{"compound": "(111)-oriented L12 Pd3Ag surface", "system": "slab thickness = 11.3 Å", "method": "EAM (force field)", "E_surf [J m⁻²]": 1.3}
{"compound": "Cu2 S4 Si1 Sr1", "space_group": "I-42m", "system": "bismuth dopant on a silicon site, 1 out of 4", "method": "MS1", "remark": "doubtful: it includes the strain energy of another functional's geometry", "substitution energy E_sub [eV]": 3.2}